[GGA-PBEsol] beta-cristobalite SiO2 in I-42d: bulk modulus B = 22 GPa; vs lab value: SiO2 (phase not stated): bulk modulus = 38 GPa (silica)
[HSE] KLiTlP in R3m: calculated Eg (direct) = 1.468 eV, harmonic mean of the directional hole effective masses = 0.590 m0
[GGA-PBEsol] Fr3RbCu4 in Pmmm, keeping the Fr3RbAu4 lattice: VRH shear modulus G = 6.74 GPa, VRH-averaged elastic modulus E = 16.62 GPa, isotropic Poisson ratio (VRH) = 0.232, longitudinal wave speed cL in a polycrystal = 1.831 km s⁻¹, transverse acoustic velocity vT in polycrystalline form = 1.081 km s⁻¹, Debye temperature ΘD from the average sound velocity = 107.7 K
[GGA-PBEsol] SrPb2 in P21/m: density of states N(E) averaged over approximately EF ± 0.4 eV = 0.207 states/eV per atom